Simulation summary

Mg15Co in P-6m2, Zn substituting for Mg (site 5 of 5), 1 in 45 by DFT (LDA) (remark: doubtful) -> electronic DOS in a window of about ±0.4 eV centered on the Fermi energy 0.552 states/eV per atom, M_tot per cell 2.244 μ_B
monoclinic Ir4Rh2Co2Al7Ga in Cm, pair arrangement: intermediate by DFT-r2SCAN (remark: doubtful) -> electronic DOS in a window of about ±0.4 eV centered on the Fermi energy 0.365 states/eV per atom
monoclinic YZr2Zn9 in C2/m, sodium dopant on a zirconium site, 1 out of 6 by DFT-r2SCAN -> electronic DOS in a window of about ±0.4 eV centered on the Fermi energy 0.526 states/eV per atom
tetragonal TaW6Al in P4/mmm by DFT-HSE06 -> electronic DOS in a window of about ±0.4 eV centered on the Fermi energy 0.552 states/eV per atom
tetragonal NbRhCoGa in I-4m2 by DFT-r2SCAN -> electronic DOS in a window of about ±0.4 eV centered on the Fermi energy 0.547 states/eV per atom
ScRu2RhGa4 in R-3m by DFT-PBEsol -> electronic DOS in a window of about ±0.4 eV centered on the Fermi energy 0.351 states/eV per atom
Sc16Se15N in Im-3m by DFT-r2SCAN -> electronic DOS in a window of about ±0.4 eV centered on the Fermi energy 0.593 states/eV per atom
tetragonal Mn2Fe2Co in I4/mmm by DFT-HSE06 -> electronic DOS in a window of about ±0.4 eV centered on the Fermi energy 0.399 states/eV per atom, DOS spin polarization near E_F -48.44 %, max. atomic spin moment m_s 3.597 μ_B
tetragonal YPdAl5 in P4/mmm, neutral hydrogen interstitial, 28-atom supercell by SCAN+rVV10 -> electronic DOS in a window of about ±0.4 eV centered on the Fermi energy 0.275 states/eV per atom
monoclinic La4Pd2Sn5 in C2/m by DFT-HSE06 -> electronic DOS in a window of about ±0.4 eV centered on the Fermi energy 0.386 states/eV per atom
tetragonal Co8Ge in I4/mmm, neutral germanium on the cobalt site (next to 11 Co and 1 Ge), 27-atom supercell by DFT-r2SCAN -> electronic DOS in a window of about ±0.4 eV centered on the Fermi energy 0.820 states/eV per atom, DOS spin polarization near E_F -61.20 %, M_tot per cell 39.62 μ_B, max. atomic spin moment m_s 1.871 μ_B
NiAs-type titanium(II) selenide, gallium dopant on a titanium site, 1 out of 18 by rev-vdW-DF2 -> electronic DOS in a window of about ±0.4 eV centered on the Fermi energy 0.784 states/eV per atom
monoclinic ZrCuAl2 in C2/m, neutral zirconium vacancy (20-fold site), 36-atom supercell by DFT-r2SCAN -> electronic DOS in a window of about ±0.4 eV centered on the Fermi energy 0.333 states/eV per atom
tetragonal LaIr2SnGe in P4/nmm, indium dopant on a germanium site, 1 out of 8 by optB88-vdW -> electronic DOS in a window of about ±0.4 eV centered on the Fermi energy 0.593 states/eV per atom
tetragonal Mg2PdZn5 in I4/mmm, neutral palladium vacancy, 32-atom supercell by HISS -> electronic DOS in a window of about ±0.4 eV centered on the Fermi energy 0.258 states/eV per atom
tetragonal La4SbTe7 in P-4m2, selenium dopant on a tellurium site (site 2 of 5), 1 out of 14 by DFT-HSE06 (remark: doubtful) -> electronic DOS in a window of about ±0.4 eV centered on the Fermi energy 0.145 states/eV per atom
rhombohedral Hf8C4N in R-3m, zirconium dopant on a hafnium site (3-fold site), 1 out of 16 by DFT-PBEsol -> electronic DOS in a window of about ±0.4 eV centered on the Fermi energy 0.355 states/eV per atom
rhombohedral Ti2V2C3N in R-3m, iron dopant on a vanadium site, 1 out of 8 by DFT-r2SCAN -> electronic DOS in a window of about ±0.4 eV centered on the Fermi energy 0.376 states/eV per atom
Ir4PtAl5 in P4/mmm, Ge substituting for Al (next to 8 Ir), 1 in 20 by DFT-PBEsol -> electronic DOS in a window of about ±0.4 eV centered on the Fermi energy 0.225 states/eV per atom
rhombohedral Ca3Mg8La in R3m by DFT-PBEsol -> electronic DOS in a window of about ±0.4 eV centered on the Fermi energy 0.752 states/eV per atom
rhombohedral In3Se4 in R-3m by TM -> electronic DOS in a window of about ±0.4 eV centered on the Fermi energy 0.204 states/eV per atom
Nb7Fe6 mu phase by N12 -> electronic DOS in a window of about ±0.4 eV centered on the Fermi energy 1.240 states/eV per atom, DOS spin polarization near E_F -12.47 %, max. atomic spin moment m_s 1.428 μ_B
trigonal ZrSnS2Te2 in P3m1, antimony dopant on a tin site (next to 6 Te), 1 out of 8 by DFT (LDA) -> electronic DOS in a window of about ±0.4 eV centered on the Fermi energy 0.354 states/eV per atom
cubic Ba6ScPbO2 in Fm-3m by DFT-r2SCAN (remark: doubtful: the average over energy may be far from the value at the Fermi level itself, and can even change the other way) -> electronic DOS in a window of about ±0.4 eV centered on the Fermi energy 1.069 states/eV per atom